First-principles data

Crystal, Space group, Functional, Remark, Heat of formation [eV/atom]
MgAgPt3Si, R3m, PET-OMAD-S (machine-learned potential), -, -0.60
Mn1 Ru5 Si4, P4/mmm, mBEEF, not the ground state; doubtful: it includes the strain energy of another functional's geometry, -0.62
La4 O11 Ta2, P-1, DFT-PBEsol, -, -3.40
As2 V3, P4/m, DFT (LDA), doubtful: it includes the strain energy of another functional's geometry, -0.47
Co4 Ni1 Ta1, F-43m, BLYP, doubtful: it includes the strain energy of another functional's geometry, -0.04
Nb12AlSi5C6, P-62m, PET-OMAD-S (machine-learned potential), -, -0.62
Cu3 Nb1, Fm-3m, DFT-r2SCAN, -, 0.10
Li1 Mg1 P1, P4/nmm, RPA@r²SCAN, -, -0.82